Computed values

HSE gives the Ti–F complex (Ti_{Si}–F_{C}) in 4H-silicon carbide (4H polytype, charge 0, spin 1/2, on the hexagonal site of Si and the quasi-cubic site of C, about Cs symmetry, nucleus: Si with 4 C at 1.88 to 1.90 Å, 5.21 Å from the atom with the most spin, mean of 2 alike) (remark: the isotropic part lacks core polarization) an isotropic hyperfine interaction with the ²⁹Si nucleus of -17.4 MHz and an anisotropic part b of the silicon-29 hyperfine interaction (where A∥ = a + 2b) of -1.38 MHz.